Simulation summary

Compound  Symmetry  System  Method  Result
Ag3Sn  Pmmn  D0a structure, axes b < c < a, in tension along [001], other stresses relaxed  r²SCAN  lowest phonon frequency (over a small supercell's wavevectors without the translations, negative if imaginary, at 12.5% tensile strain) 0.84 THz; lowest phonon frequency (over a small supercell's wavevectors without the translations, negative if imaginary, at 15% tensile strain) 0.67 THz
Co  P6_3/mmc, #194  under equibiaxial tensile strain in the (0001) plane, relaxed along the normal  PBEsol  lowest phonon frequency (over a small supercell's wavevectors without the translations, negative if imaginary, at 10% biaxial strain) 1.43 THz